Crystal  Symmetry  Theory  Electrons per atom (filled shells, K 3p)  Band centre from the valence band top (filled shells, K 3p) [eV]  Electrons per atom (filled shells, Pa 6d)  Electrons per atom (filled shells, Pa 5f)  Band centre from the valence band top (filled shells, Pa 5f) [eV]  Electrons per atom (filled shells, S 3p)
cubic Pa4Li3KS12  Im-3, no. 204  r²SCAN  6.0  -12.41  2.7  1.7  -1.03  4.5